RPBE on rescaled r²SCAN geometries gives a free-standing wire, 1.66 nm across and running along [110], of nickel silicide NiSi2 (Fm-3m) (wire stoichiometry Ni21Si42, 63 atoms in the 1D unit cell) (remark: this method missed its lab check on elements' work functions) a work function of 4.61 eV.
rev-vdW-DF2 gives BH adsorbed on Mo(321) (surface cell area 1.11 nm²) a work function (0.9 per nm²) of 4.50 eV, a mean Bader charge per adsorbate (0.9 per nm²) of -0.75 e, a work function (2.7 per nm²) of 4.62 eV, a mean Bader charge per adsorbate (2.7 per nm²) of -0.62 e, a work function (5.4 per nm²) of 4.70 eV and a mean Bader charge per adsorbate (5.4 per nm²) of -0.58 e.